Compound & Space group & Case & Functional & Static dielectric constant κ \\
\hline
SrPtWO6 & P312 & - & r²SCAN & 13.7 \\
MgCu2SiS4 & Pmn2_1 & +1.5% biaxial strain in the (001) plane & PBEsol & 9.0 \\
hexagonal magnesium boronitride & - & -1.5% uniaxial strain along [1-100] & r²SCAN & 8.7 \\
NaGeCl3 & R3c & +0.75% biaxial strain in the (0001) plane & GAM & 5.7 \\